Simulation summary

wurtzite GaN in P63mc, B on Ga's site next to interstitial Be, charge +1, spin 1/2, about Cs symmetry, nucleus: Ga with 4 N at 1.93 to 2.04 Å, 3.25 Å from the atom with the most spin, mean of 2 alike
functional: DFT-HSE06
remark: this charge is never the stable one; the isotropic part lacks core polarization
isotropic hyperfine parameter a(⁶⁹Ga): 35.4 MHz
axial hyperfine coupling constant b of ⁶⁹Ga (with A∥ = a + 2b): 1.88 MHz